Calculated properties

Calculations on CoNi5(010) (Cmmm) (thickness t = 10.4 Å) with r2SCAN meta-GGA yield a vacuum work function of 4.78 eV.

With r2SCAN+SOC, we obtain for ZrNi2Al5(100) (I4/mmm) (thickness t = 8.0 Å) a vacuum work function of 4.43 eV.